Compound & Symmetry & Theory & Result \\
\hline
Mg$_2$CuN & #63 & r²SCAN & distance between the nearest magnesium and nitrogen atoms 2.10 Å; NN Cu–Cu separation 2.37 Å \\
SrMgRhZn2 & P4/mmm & r²SCAN & distance between the nearest magnesium and rhodium atoms 2.42 Å; distance between the nearest rhodium and zinc atoms 2.43 Å; distance between the nearest strontium and zinc atoms 3.43 Å \\
CsH$_2$BrF$_8$ & #12 & r²SCAN & distance between the nearest hydrogen and fluorine atoms 0.95 Å; distance between the nearest bromine and fluorine atoms 1.87 Å; distance between the nearest cesium and fluorine atoms 3.10 Å \\
CsYb$_3$Se$_4$ & #194 & r²SCAN+rVV10 & distance between the nearest ytterbium and selenium atoms 2.81 Å; distance between the nearest cesium and selenium atoms 3.56 Å \\
C$_{18}$H$_{26}$N$_2$O$_{14}$S$_2$ & #2 & r²SCAN+rVV10 & distance between the nearest hydrogen and oxygen atoms 0.98 Å; distance between the nearest hydrogen and nitrogen atoms 1.03 Å; distance between the nearest carbon and hydrogen atoms 1.08 Å; distance between the nearest carbon and oxygen atoms 1.24 Å; NN C–C separation 1.38 Å; distance between the nearest oxygen and sulfur atoms 1.45 Å \\
CoPd$_3$In$_2$Se$_6$ & #164 & r²SCAN & distance between the nearest cobalt and selenium atoms 2.43 Å; distance between the nearest palladium and selenium atoms 2.48 Å; distance between the nearest palladium and indium atoms 2.84 Å \\
La$_2$NiIr$_3$As$_4$ & #115 & r²SCAN & distance between the nearest iridium and arsenic atoms 2.45 Å; distance between the nearest nickel and arsenic atoms 2.53 Å; distance between the nearest lanthanum and arsenic atoms 3.27 Å \\
NaMgMnBr$_5$ & #15 & r²SCAN+U+rVV10 & distance between the nearest manganese and bromine atoms 2.49 Å; distance between the nearest magnesium and bromine atoms 2.64 Å; distance between the nearest sodium and bromine atoms 2.92 Å \\